First-principles data

- MgPbZn₂Se₂S₂ [Cm, No. 8]: TASK hole eff. mass (directional harmonic avg.) 0.785 m_0
- ScIn₆GaN₈ [P3m1, No. 156]: mBEEF hole eff. mass (directional harmonic avg.) 0.312 m_0, median of the optical transition energies 5.329 eV
- RuO₄ [C2/c, No. 15], (001)-plane biaxial strain: +2%: r2SCAN+D3(BJ) (remark: doubtful) hole eff. mass (directional harmonic avg.) 2.620 m_0
- HfPtS₃Te [P3m1, No. 156]: r2SCAN+SOC hole eff. mass (directional harmonic avg.) 2.213 m_0
- Al₅InP₂As₄ [P3m1, No. 156], under uniaxial strain of +2% in the [11̄00] direction: PBEsol hole eff. mass (directional harmonic avg.) 0.260 m_0, E_strain 2.913 meV per atom, uniaxial stress (tension positive) 2.066 GPa
- C₁₇H₂₂B₁₀ [P1̄, No. 2], pressurized to 0.5 GPa: LDA (remark: doubtful) hole eff. mass (directional harmonic avg.) 3.800 m_0
- Li₂RaPbSe₄ [I4̄2m, No. 121]: r2SCAN hole eff. mass (directional harmonic avg.) 0.843 m_0
- ZnAl2SnO6 [R3]: r2SCAN hole eff. mass (directional harmonic avg.) 2.009 m_0, median of the optical transition energies 11.40 eV
- C₁₀H₄Cl₂N₄Se₄ [P2₁/c, No. 14], in the C₁₀H₄Cl₂N₄S₄ lattice: r2SCAN+D3(BJ)-ATM hole eff. mass (directional harmonic avg.) 1.766 m_0
- Ga2ScAlO6 [C2/m], on the lattice of Lu2ScAlO6: WC hole eff. mass (directional harmonic avg.) 0.811 m_0
- Ba₃SSe₂ [Immm, No. 71]: TASK hole eff. mass (directional harmonic avg.) 0.626 m_0
- Ba₂AuO₂I [R3̄m, No. 166]: PBEsol (remark: doubtful) hole eff. mass (directional harmonic avg.) 3.961 m_0
- KRb₃Li₄Te₄ [I4mm, No. 107], (001)-plane biaxial strain: -1%: LDA hole eff. mass (directional harmonic avg.) 0.680 m_0
- LuInCl6 [C2/m]: rev-vdW-DF2 (remark: doubtful) hole eff. mass (directional harmonic avg.) 1.481 m_0
- SrCaMgPAs [Cmc21], +1.2% biaxial strain in the (100) plane: GLLB-SC hole eff. mass (directional harmonic avg.) 0.707 m_0
- ordered AlAs₀.₂₅Sb₀.₇₅ [R3m, No. 160]: TASK hole eff. mass (directional harmonic avg.) 0.250 m_0
- Se₂S [P1, No. 1], (001)-plane biaxial strain: -3.6%: TASK hole eff. mass (directional harmonic avg.) 1.424 m_0
- C₆H₆ [Pbca, No. 61], (010) in-plane biaxial strain of +2.25%, no out-of-plane cell relaxation: r2SCAN+D3(BJ) hole eff. mass (directional harmonic avg.) 2.524 m_0, E_strain 0.532 meV per atom, average in-plane stress (tensile positive) 0.384 GPa
- Ba₃Sr₂PbO₆ [C2, No. 5]: PBEsol (remark: doubtful) hole eff. mass (directional harmonic avg.) 1.045 m_0
- CsLiSn₄Cl₁₀ [I422, No. 97]: r2SCAN hole eff. mass (directional harmonic avg.) 1.537 m_0
- C6H7N3O3 [P21/c], +1.6% biaxial strain in the (001) plane, other dimensions held: N12 (remark: doubtful) hole eff. mass (directional harmonic avg.) 6.337 m_0
- PbHg2Zn2Se5 [R3m]: r2SCAN+rVV10 (remark: doubtful: the gap is so narrow that the bands may be inverted) hole eff. mass (directional harmonic avg.) 0.139 m_0
- orthorhombic perovskite ZnGeO₃: PBEsol (remark: doubtful) hole eff. mass (directional harmonic avg.) 3.468 m_0
- TlVF8 [Amm2]: HSE06 (remark: doubtful) hole eff. mass (directional harmonic avg.) 0.835 m_0